Simulation summary

According to perturbation theory (r2SCAN), magnesium germanium diarsenide (MgGeAs2) (I-42d, No. 122) (temperature: 900, bands: hse06, carriers: electrons, doping: 19) has an electronic contribution to the dielectric constant as entered in AMSET of 10.0.
According to r2SCAN+rVV10, from the Fermi surface, HfBeSi (P63/mmc, No. 194) has a ⟨ħω_p⟩ of 2.82 eV.
According to r2SCAN+rVV10, CdIn2GeAs4 (I-42m, No. 121) has a D_calc of 5.59 g/cm3, an energy above the lowest-energy combination of other phases of 6 meV/atom and a crystal binding energy relative to isolated atoms of 3.11 eV per atom.
According to an independent-particle absorption spectrum (r2SCAN, shifted to HSE06's gap), indium oxide hydroxide (InO(OH)) (Pmn21, No. 31) has a computed energy of the absorption threshold above the fundamental gap of 0.13 eV, a birefringence at a wavelength of 589 nm of 0.010 and a refractive index n (λ = 589 nm) of 1.91.